Calculated properties

- ordered RhGa0.25Al0.75 (P4/mmm), Ru-for-Rh substitution, 1 in 16: r2SCAN+SOC electronic density of states near the Fermi level (within about 0.4 eV) 0.261 states/eV per atom
- Mg2Ti4CN (P-3m1): AM05 electronic density of states near the Fermi level (within about 0.4 eV) 0.736 states/eV per atom
- Pb2Sn3HgTe6 (P-1), neutral Sn antisite on the Te site (next to 2 Hg, 1 Pb and 3 Sn), 36-atom cell: DFT-PBEsol electronic density of states near the Fermi level (within about 0.4 eV) 0.309 states/eV per atom
- Hf2ZrSeTe5 (P3m1), Ta-for-Hf substitution (next to 6 Te), 1 in 8: SOGGA electronic density of states near the Fermi level (within about 0.4 eV) 0.315 states/eV per atom
- La3Y2ScTe6 (C2/m): TM electronic density of states near the Fermi level (within about 0.4 eV) 0.670 states/eV per atom
- Pt2Si3 (P6_3/mmc): DFT-HSE06 electronic density of states near the Fermi level (within about 0.4 eV) 0.215 states/eV per atom
- Ca2Mg3Y (P4/mmm), In-for-Mg substitution (14-fold site), 1 in 12: vdW-DF-cx electronic density of states near the Fermi level (within about 0.4 eV) 0.863 states/eV per atom
- Ti6InBi (Amm2), neutral vacant Ti site (site 2 of 4), 32-atom cell: DFT-HSE06 electronic density of states near the Fermi level (within about 0.4 eV) 0.817 states/eV per atom